DFT-PBE run on La2AlGaO6 [R-3, no. 148], at 10 gigapascals (remark: doubtful) finished: hole conductivity effective mass (directional harmonic mean) = 1.278 m0
rev-vdW-DF2 run on Ge2Bi2Te5 [R3m, no. 160], under biaxial strain of +2.25% in the (0001) plane, other dimensions fixed (remark: doubtful: the gap is so narrow that the bands may be inverted) finished: hole conductivity effective mass (directional harmonic mean) = 0.270 m0